We ran DFT-PBEsol on Ga6P2AsSb3 (P3m1, no. 156) (+1% biaxial strain in the (0001) plane) and found that its E_strained − E_unstrained is 2.142 meV per atom and its average of the two in-plane principal stresses (tension taken as positive) is 1.339 GPa.

When the scandium zinc aluminum oxide ScZn3AlO6 (R3m, no. 160) (at 3 GPa) is calculated with DFT (r2SCAN), the unit-cell edge length a is 3.203 Å, the unit-cell edge length c is 41.01 Å, the crystallographic density Dx is 4.977 g cm⁻³, the average distance from each atom to its closest neighbor is 1.935 Å, the smallest first-neighbour distance of aluminum is 1.849 Å and the longest center-to-vertex distance in the Al coordination polyhedron is 1.879 Å.